Simulation summary

According to RPBE//rev-vdW-DF2, the reaction CH2* → CH* + H* on Ru(10-11) has an activation barrier relative to the adsorbed reactant of 0.17 eV.
At the RPBE//rev-vdW-DF2 level, dissociation of adsorbed CH into C* and H* on W(110) shows an activation barrier relative to the adsorbed reactant of 1.32 eV.
According to r²SCAN+rVV10//rev-vdW-DF2, Mo(321): SiH₃OC(CH₃)(CHC(CH₃)(O))* -> SiH₂OC(CH₃)(CHC(CH₃)(O))* + H* (remark: the same calculation in rev-vdW-DF2 missed its lab check; a lower, chelated state may have been missed; it probably has a faster way to split) has an activation barrier relative to the adsorbed reactant of 0.22 eV.
According to optB88-vdW//rev-vdW-DF2, the reaction Ir(acac)(CO)2* → Ir(CH3C(O)CC(CH3)O)(CO)2* + H* on Ir(111) precovered with 5.0 O per nm² (1.61 nm² cell, acac: acetylacetonate) (remark: the same calculation in rev-vdW-DF2 missed its lab check on clean surfaces' barriers) has an activation barrier relative to the adsorbed reactant of 1.53 eV, a reverse activation barrier from the separately adsorbed products of 1.55 eV and an apparent activation barrier, referenced to the gas-phase reactant of -1.00 eV.
According to r²SCAN+rVV10//rev-vdW-DF2, SiCl₂N(CH₃)₂(a) → SiClN(CH₃)₂(a) + Cl(a) on the Si-terminated (101̄2) face of NbSi₂ (remark: the same calculation in rev-vdW-DF2 missed its lab check) has an activation barrier relative to the adsorbed reactant of 0.59 eV.
At the r²SCAN+rVV10//rev-vdW-DF2 level, the reaction Al(CH3CH(CH2)CH3)2(CH2CHCH2)* → Al(CH3CH(CH2)CH3)(CH2CHCH2)* + CH3CH(CH2)CH3* on Al/Co-terminated CoAl(110) (remark: the same calculation in rev-vdW-DF2 missed its lab check; a bond is so stretched that an adsorbate may be little more than its pieces; the program warned about an electronic state; the slab's lower magnetic state isn't used) shows an activation barrier relative to the adsorbed reactant of 0.24 eV.
At the rev-vdW-DF2 level, NH₃* → NH₂* + H* on Al/Ni-terminated NiAl(110) (remark: this method missed its lab check) shows an activation barrier relative to the adsorbed reactant of 1.14 eV and an apparent activation barrier, referenced to the gas-phase reactant of 0.26 eV.
According to RPBE//rev-vdW-DF2, the reaction Ti(N(CH3)2)2* → Ti(CH3NCH2)(N(CH3)2)* + H* on Si/Ti-terminated C54-TiSi2(131) (axes a < b < c) has an activation barrier relative to the adsorbed reactant of 0.66 eV.
According to rev-vdW-DF2, the elementary step CHCHCC* → CCHCC* + H* on the Si-terminated (011) surface of PtSi (axes b < a < c) (remark: this method missed its lab check) has an activation barrier relative to the adsorbed reactant of 1.80 eV.
According to rev-vdW-DF2, SiIN(CH₃)₂_ads → SiN(CH₃)₂_ads + I_ads on silicon-terminated tetragonal MoSi₂(112) (remark: this method missed its lab check) has an activation barrier relative to the adsorbed reactant of 0.13 eV.
At the optB88-vdW//rev-vdW-DF2 level, the reaction star-C4* → CCC* + C* on Al-terminated γ-TiAl(110) (star-C4: three bare carbon atoms around a fourth) (remark: the same calculation in rev-vdW-DF2 missed its lab check) shows an activation barrier relative to the adsorbed reactant of 1.04 eV.
According to rev-vdW-DF2, the reaction COH* → OH* + C* on Si-terminated Mo3Si(110) (remark: this method missed its lab check) has an activation barrier relative to the adsorbed reactant of 0.80 eV.